PBEsol predicts that Mn on the Si site (MnSi) in ordered Ge0.75Si0.25 [P3m1, No. 156] (substitution level 1/9) (remark: doubtful: the moment doesn't fit the electron count, so bands are partly filled on this k-mesh) has a net spin moment of the cell of 3.498 μB and a largest spin moment on one atom of 3.741 μB.

LDA predicts that the (110) surface of C [Fd-3m] (13.8 Å film, hydrogen-capped) has an ionization energy of 3.19 eV.

PBE predicts that PtMo3Te2Se6 [Pm, No. 6] (remark: doubtful: it includes the strain energy of another functional's geometry) has an energy of mixing from PtMo3Te8 and PtMo3Se8 in the Pmm2 structure of -17.12 meV/atom.

r2SCAN predicts that the (100) surface plane of Zr5CN4 [C2/m, No. 12] (t_film = 9.3 Å) has a work function of 3.71 eV.

PBE gives I on the Te site (ITe) in a sheet of HfSeTe (doped with 8.33% iodine) (remark: doubtful) a work function of 4.52 eV.

PBEsol predicts that the (110) surface plane of NbRuCoAl intermetallic [P4mm, No. 99] (t_film = 4.3 Å) has a surface energy of 2.10 J/m2.

PBEsol predicts that a neutral Se-on-Sb antisite in a sheet of ScSbSeTe2 (35-atom cell) has a height between the outermost atoms of 7.041 Å, a mean outward shift of the defect site's first shell of neighbours of 0.227 Å and a largest shift of a host atom of 0.430 Å.

LDA gives a 2D sheet of ordered In0.5Ga0.5S [R3m, No. 160] (1-layer) (remark: doubtful) an electron affinity of 4.69 eV.